Simulation summary

We ran r²SCAN on cobalt aluminum silicide (Co5Al4Si) in P4/mmm and found that its density is 6.42 g/cm^3, its decomposition energy (negative if stable) is 15 meV atom⁻¹, its crystal binding energy relative to isolated atoms is 4.79 eV/atom and its total density of states (TDOS) at E_F is 0.31 per eV per atom.
When the Sc-Pt-Zn compound Sc3PtZn2 in P-3m1 is calculated with r²SCAN, the density is 7.06 g/cm^3, the decomposition energy (negative if stable) is -4 meV atom⁻¹, the crystal binding energy relative to isolated atoms is 4.19 eV/atom and the total density of states (TDOS) at E_F is 0.64 per eV per atom.
We ran r²SCAN on the Ba-Hg compound BaHg in Pm-3m and found that its density is 7.77 g/cm^3, its decomposition energy (negative if stable) is -47 meV atom⁻¹, its crystal binding energy relative to isolated atoms is 1.84 eV/atom and its total density of states (TDOS) at E_F is 0.69 per eV per atom.
We ran r²SCAN on SrCu2GeS4 in P3_221 and found that its density is 4.17 g/cm^3, its decomposition energy (negative if stable) is -9 meV atom⁻¹ and its crystal binding energy relative to isolated atoms is 4.10 eV/atom. Experiment gives SrCu2GeS4 (trigonal) a density of 4.12 g/cm³ (from lattice parameters, X-ray).
When Ca7Sb3N2 in I4/mmm is calculated with r²SCAN, the density is 3.77 g/cm^3, the decomposition energy (negative if stable) is 29 meV atom⁻¹, the crystal binding energy relative to isolated atoms is 3.89 eV/atom and the total density of states (TDOS) at E_F is 0.28 per eV per atom.
When Ca5Rh2 in C2/c is calculated with r²SCAN, the density is 3.43 g/cm^3, the decomposition energy (negative if stable) is -17 meV atom⁻¹, the crystal binding energy relative to isolated atoms is 3.38 eV/atom and the total density of states (TDOS) at E_F is 0.49 per eV per atom.
We ran r2SCAN+rVV10 on antimony telluroiodide in C2/m and found that its density is 5.83 g/cm^3, its decomposition energy (negative if stable) is -27 meV atom⁻¹ and its crystal binding energy relative to isolated atoms is 2.51 eV/atom. In experiments on SbTeI (Pnma), the density is 5.96 g/cm³ (298 K, X-ray).
When Y2MnFeO6 in P21/c is calculated with r²SCAN, the density is 5.69 g/cm^3 and the decomposition energy (negative if stable) is 6 meV atom⁻¹.
We ran r²SCAN on MgBe2N2 in P-3m1 and found that its density is 3.09 g/cm^3, its decomposition energy (negative if stable) is -93 meV atom⁻¹ and its crystal binding energy relative to isolated atoms is 4.99 eV/atom.
When indium chromium fluoride (InCrF6) in R-3 is calculated with r2SCAN+U, the density is 4.46 g/cm^3 and the decomposition energy (negative if stable) is -3 meV atom⁻¹.
When beta-erbium disilicate is calculated with r²SCAN, the density is 5.97 g/cm^3 and the decomposition energy (negative if stable) is -24 meV atom⁻¹. Experimentally, Er2Si2O7 (C2/m) has a density of 5.81 g/cm³ (type C (monoclinic), powder, X-ray density).
When zirconium nickel antimonide (Zr3Ni3Sb4) in I-43d is calculated with r2SCAN+rVV10, the density is 8.36 g/cm^3, the decomposition energy (negative if stable) is -5 meV atom⁻¹ and the crystal binding energy relative to isolated atoms is 5.12 eV/atom.
We ran r²SCAN on Cs3Cd7 in Cmmm and found that its density is 5.32 g/cm^3, its decomposition energy (negative if stable) is 28 meV atom⁻¹, its crystal binding energy relative to isolated atoms is 1.02 eV/atom and its total density of states (TDOS) at E_F is 0.65 per eV per atom.
We ran r2SCAN+rVV10 on calcium molybdenum telluride (CaMo6Te8) in R-3 and found that its density is 7.28 g/cm^3, its crystal binding energy relative to isolated atoms is 4.35 eV/atom and its total density of states (TDOS) at E_F is 0.46 per eV per atom.
We ran r²SCAN on Li2InAlTe4 in I-4 and found that its density is 4.35 g/cm^3, its decomposition energy (negative if stable) is -1 meV atom⁻¹ and its crystal binding energy relative to isolated atoms is 3.10 eV/atom.
We ran r²SCAN on Cd2SnSiAs4 in I-4 and found that its density is 5.34 g/cm^3 and its decomposition energy (negative if stable) is 3 meV atom⁻¹.
When potassium tetrachromate in Pc is calculated with r²SCAN, the density is 2.73 g/cm^3, the decomposition energy (negative if stable) is 22 meV atom⁻¹ and the crystal binding energy relative to isolated atoms is 4.64 eV/atom. Experimentally, K2Cr4O13 (Pc) has a density of 2.66 g/cm³ (X-ray density, X-ray diffraction).
When the V-W-Mo compound V4W5Mo2 in C2/m is calculated with r²SCAN, the density is 13.35 g/cm^3, the decomposition energy (negative if stable) is 10 meV atom⁻¹, the crystal binding energy relative to isolated atoms is 6.44 eV/atom and the total density of states (TDOS) at E_F is 0.51 per eV per atom.
We ran r²SCAN on LuB2C2 in P4/mbm and found that its density is 7.57 g/cm^3, its decomposition energy (negative if stable) is 30 meV atom⁻¹, its crystal binding energy relative to isolated atoms is 6.87 eV/atom and its total density of states (TDOS) at E_F is 0.15 per eV per atom.
When zinc manganese niobium oxide (Zn2Mn2Nb2O9) in P-3c1 is calculated with r²SCAN, the density is 5.60 g/cm^3, the decomposition energy (negative if stable) is 20 meV atom⁻¹ and the crystal binding energy relative to isolated atoms is 5.52 eV/atom.
When the Fe-Pt compound Fe5Pt in Cmmm is calculated with r²SCAN, the density is 10.47 g/cm^3, the decomposition energy (negative if stable) is -6 meV atom⁻¹, the crystal binding energy relative to isolated atoms is 4.99 eV/atom and the total density of states (TDOS) at E_F is 0.38 per eV per atom.
When Mg2Ni2Ta2O9 in P-3c1 is calculated with r2SCAN+U, the density is 6.97 g/cm^3 and the decomposition energy (negative if stable) is 20 meV atom⁻¹.
We ran r2SCAN+rVV10 on bismuth scandium sulfide (Bi3ScS6) in P2_1/m and found that its density is 6.23 g/cm^3, its decomposition energy (negative if stable) is 41 meV atom⁻¹ and its crystal binding energy relative to isolated atoms is 3.88 eV/atom.
When titanium zinc germanide (Ti2ZnGe3) in Amm2 is calculated with r²SCAN, the density is 6.69 g/cm^3, the decomposition energy (negative if stable) is 46 meV atom⁻¹, the crystal binding energy relative to isolated atoms is 4.14 eV/atom and the total density of states (TDOS) at E_F is 0.47 per eV per atom.